DFT results

At the DFT (r2SCAN) level, the recoil ejection of Cl from the surface of initially bare TiN(100), then modified (N replaced by 3 Cl: 2.8 per nm²) (kick along the outward normal to the Cl atom, which has 2 Cl-Ti bonds to the surface and is outermost, 0.71 nm² cell at 0 K) shows a mean length of its Cl-Ti bonds to the surface (before the kick) of 2.46 Å, a pre-kick Bader charge of the kicked Cl of -0.65 e and an average QTAIM charge of the Ti atoms directly bonded to it before the impulse of 1.75 e.